First-principles data

Compound & System & Theory & Ground-state QTAIM charge of Ru [e] & Bader charge on Ru in the core-hole state, including the charge of the hole [e] \\
\hline
Ru(0001)-p(2×2)-O (θ = 1/4, hcp sites) & surface Ru atom (bonded to H and 9 Ru; 1.2 Å below the adsorbate-free surface's top heavy atom) beside intact adsorbed HexSH, adsorbate coverage of 0.99 per nm² & r²SCAN on r²SCAN+rVV10 geometries & 0.01 & -0.26 \\